Formula, Case, Functional, Remark, Result
gaseous TaO(OtBu)2, name: bis(tert-butoxo)oxotantalum, ωB97M-V//ωB97X-D3(BJ), not checked against measurements, adiabatic ionization energy 6.95 eV
reaction AlH2(dmap)* → AlH(dmap)* + H* on Al-terminated Ni2Al3(10-11), dmap: 1-dimethylamino-2-propoxide, r2SCAN+rVV10//rev-vdW-DF2, the same calculation in rev-vdW-DF2 missed its lab check, activation barrier from the adsorbed reactant 0.65 eV; energy of the transition state relative to the gas-phase reactant -2.27 eV
SiF3CH3 on the Si/Ti-terminated C54 TiSi2(131) surface (a < b < c setting), -, detailed balance with unit sticking on optB88-vdW//rev-vdW-DF2, the same calculation in rev-vdW-DF2 missed its lab check on binding energies, log10 of the desorption rate constant in s⁻¹ (200 °C) 7.3; log10 of the desorption rate constant in s⁻¹ (300 °C) 8.7; log10 of the desorption rate constant in s⁻¹ (400 °C) 9.7
interstitial H near the interface of SiO2 on relaxed Si0.75Ge0.25(001), "0.2 Å inside the Si0.75Ge0.25 from interface no. 1, bonded to 2 Si for the +1 charge state, to 1 Si for the -1 charge state", HISS, one site in one model; shallow levels aren't counted; its depth differs with its charge, stable charge with the Fermi level at the VBM of Si0.75Ge0.25 1 e; stable charge with the Fermi level at the CBM of Si0.75Ge0.25 -1 e
pristine AlN (10-10) facet, "surface Al atom (bonded to 3 N, and to C of the adsorbate; 0.1 Å above the adsorbate-free surface's top heavy atom) beside reacted AlMe2(OiPr) (split into C4H10AlO (on Al and N) and CH3 (on Al)), at a coverage of 0.59/nm²", r2SCAN ΔSCF on r2SCAN+rVV10 geometries, "its lab check passed, but had no case like this; other products may be lower", core-level Al 2p3/2 binding-energy shift (relative to the substrate's own line) -0.07 eV; initial-state part of the Al 2p3/2 shift (relative to the substrate's own line) -0.22 eV; final-state (screening) part of the Al 2p3/2 shift (relative to the substrate's own line) 0.15 eV
"monoclinic ZrO2(010) slab contacted on both sides by TiN(001), with a surplus of 5.5 O atoms nm⁻²", "Ti atom (bonded to 5 N at 2.04 to 2.33 Å, 1 O at 2.12 Å and 1 Cl at 2.48 Å; bonded to the added Cl; in the electrode's outer plane) at interstitial Cl (2.3 Å into the monoclinic ZrO2(010) from the electrode's outer plane) in a stack", r2SCAN ΔSCF, atoms' shifts narrowly missed their lab check; one small model of the interface, core-level Ti 2p binding-energy shift (relative to the same atom without the defect) -0.02 eV
PtSSe (S-Pt-Se from the bottom) on SnS2 bilayer in AbC BcA stacking, "site order bottom to top, uppercase = anion, coherently strained layers", HSE06 on r2SCAN+rVV10 geometries, not checked against measurements, valence band maximum relative to the vacuum above (at 0.31 of the way from Γ to K) -5.995 eV; share of the valence band maximum on layer 1 from the bottom 14 %; share of the valence band maximum on layer 2 from the bottom 86 %; conduction band minimum relative to the vacuum above (at M) -4.193 eV; share of the conduction band minimum on layer 1 from the bottom 98 %; share of the conduction band minimum on layer 2 from the bottom 2 %
a-GaZnO (Ga:Zn = 1:5), "O atom (neighbours Zn at 1.87 Å (which has 2 O), Zn at 1.89 Å (4 O), Zn at 1.89 Å (4 O); 5.05 Å from the defect) at an O vacancy holding one H (charge 0; as H on metal; the missing O was bonded to 2 Ga and 1 Zn; nearest metals Ga at 1.7 Å, Zn at 2.0 Å, Ga at 2.9 Å, Zn at 3.0 Å and Zn at 3.3 Å)", HSE06 on r2SCAN geometries, a learned potential made the glass; it may ionize in a larger cell; this form is never the stable one in HSE06, net s spin on the atom (in its PAW sphere) 0.007 electrons; net p spin on the atom (in its PAW sphere) 0.026 electrons